Calculations on an ordered alloy with arsenic at a site fraction x = 1/16 on the tungsten sublattice of W [Im-3m] (uncharged W<sub>15</sub>As ordered cell, symmetry Pm-3m) with DFT (r2SCAN) (remark: good to about 1 Å³) yield a volume change per As atom (from the pure host) of -1.6 Å³.